According to DFT-PBE, a neutral H interstitial in Pt4GeSi3 (#6) (32-site supercell) has an average DOS within approximately ±0.4 eV of the Fermi level of 0.267 states/eV per atom. At the r²SCAN+rVV10 level, a neutral W-site vacancy in NbW2SnS8 (#187) (36-site supercell) shows a mean outward NN displacement Δr around the defect of 0.089 Å and a largest displacement of a host atom of 0.323 Å. At the r²SCAN+SOC level, W2MoGeSi5 (010) (#8) (9.1 Å thick film) (remark: doubtful: it includes the strain energy of another functional's geometry) shows a surface energy per unit area of 2.25 J m⁻². According to DFT-PBE, alpha-MoB has an average DOS within approximately ±0.4 eV of the Fermi level of 0.364 states/eV per atom.